Simulation summary

Q: What does PET-OMat-S (machine-learned potential) give for SnSi11 (R3, No. 146) (same cell size and shape as GeSi11)?
A: The shear modulus (Hill average) is 54.39 GPa, the Young's modulus (Hill average) is 136.7 GPa, the elastic constant C11 is 170.6 GPa, the elastic constant C12 is 62.54 GPa, the elastic constant C13 is 44.36 GPa and the elastic constant C33 is 200.1 GPa.

Task: estimate the PET-OMAD-S (machine-learned potential) result for Ti3WGe3Si5 (P2, No. 3).
Answer: shear modulus (Hill average) 107.3 GPa, Young's modulus (Hill average) 259.4 GPa, Poisson's ratio (Hill average) 0.208, longitudinal speed of sound in a polycrystal 6.613 km/s, transverse speed of sound in a polycrystal 4.015 km/s and elastic Debye temperature 544.8 K

Task: estimate the MACE-MPA-0 (machine-learned potential) result for LaYAlScO6 (R3, No. 146).
Answer: shear modulus (Hill average) 60.77 GPa, Young's modulus (Hill average) 156.3 GPa, elastic constant C11 246.2 GPa, elastic constant C12 103.2 GPa, elastic constant C13 53.39 GPa and elastic constant C33 199.1 GPa

When ZnTe (F-43m) is measured, the shear modulus is 23.5 GPa, the Young's modulus is 61 GPa (literature aggregate value), the C11 is 71.1 GPa (B3, single crystal, 295 K), the C12 is 40.7 GPa (300 K) and the C44 is 30.8 GPa (cubic).
Task: estimate the LDA result for ZnTe.
Answer: shear modulus (Hill average) 26.35 GPa, Young's modulus (Hill average) 68.21 GPa, elastic constant C11 78.19 GPa, elastic constant C12 43.86 GPa and elastic constant C44 35.12 GPa

In the lab, ZnO (P63mc) shows a Young's modulus of 123 GPa (298 K, isotropic average from single-crystal elastic constants). In the lab, ZnO (hexagonal, P63mc) shows a shear modulus of 45 GPa (polycrystal, 293 K).
Q: What does LDA+U give for B3 ZnO?
A: The shear modulus (Hill average) is 49.03 GPa, the Young's modulus (Hill average) is 134.0 GPa, the elastic constant C11 is 198.2 GPa, the elastic constant C12 is 152.0 GPa and the elastic constant C44 is 80.68 GPa.

Task: estimate the PET-MAD-S 1.6 (machine-learned potential) result for Ga2InSb3 (P3m1, No. 156).
Answer: shear modulus (Hill average) 24.95 GPa, Young's modulus (Hill average) 63.16 GPa, elastic constant C11 81.21 GPa, elastic constant C12 27.39 GPa, elastic constant C13 23.81 GPa and elastic constant C33 92.46 GPa

Q: What does PET-OMat-S (machine-learned potential) give for Co4HfTaSi4 (Cmmm)?
A: The shear modulus (Hill average) is 93.94 GPa, the Young's modulus (Hill average) is 242.7 GPa, the Poisson's ratio (Hill average) is 0.292, the longitudinal speed of sound in a polycrystal is 5.961 km/s, the transverse speed of sound in a polycrystal is 3.231 km/s and the elastic Debye temperature is 455.8 K.

In experiments on Si3N4 (hexagonal), the Young's modulus is 320 GPa (ceramic). In experiments on Si3N4 (phase not stated), the shear modulus is 119.1 GPa (ceramic, 298 K, hot-pressed), the Poisson's ratio is 0.27, the Vickers hardness is 1500 kgf/mm² (298 K, HV1) and the longitudinal speed of sound is 11 km/s (ceramic, 298 K, hot-pressed).
Q: What does CHGNet 0.3.0 (machine-learned potential) give for willemite-II Si3N4 (I-43d, No. 220)?
A: The shear modulus (Hill average) is 123.2 GPa, the Young's modulus (Hill average) is 312.1 GPa, the energy relative to the P63/m structure is 79.00 meV/atom, the Poisson's ratio (Hill average) is 0.267, the Vickers hardness (empirical estimate) is 18.60 GPa and the longitudinal speed of sound in a polycrystal is 10.65 km/s.

Q: What does PET-OMat-S (machine-learned potential) give for B2NP (P3m1, No. 156)?
A: The shear modulus (Hill average) is 179.3 GPa, the Young's modulus (Hill average) is 418.4 GPa, the elastic constant C11 is 424.3 GPa, the elastic constant C12 is 75.96 GPa, the elastic constant C13 is 75.18 GPa and the elastic constant C33 is 602.9 GPa.

Q: What does MACE-MPA-0 (machine-learned potential) give for CsRbClI (P4mm, No. 99)?
A: The shear modulus (Hill average) is 4.01 GPa, the Young's modulus (Hill average) is 10.17 GPa, the elastic constant C11 is 18.99 GPa, the elastic constant C12 is 10.93 GPa, the elastic constant C13 is 3.54 GPa and the elastic constant C33 is 6.33 GPa.

Task: estimate the PET-OMAD-S (machine-learned potential) result for YIn2BN4 (I4/mmm, No. 139).
Answer: shear modulus (Hill average) 54.37 GPa, Young's modulus (Hill average) 144.4 GPa, elastic constant C11 170.3 GPa, elastic constant C12 54.58 GPa, elastic constant C13 139.1 GPa and elastic constant C33 519.6 GPa

Task: estimate the GFN1-xTB (tight binding) result for GeSn9 (R3m, No. 160).
Answer: shear modulus (Hill average) 18.22 GPa, Young's modulus (Hill average) 49.56 GPa, elastic constant C11 86.54 GPa, elastic constant C12 46.24 GPa, elastic constant C13 44.48 GPa and elastic constant C33 88.57 GPa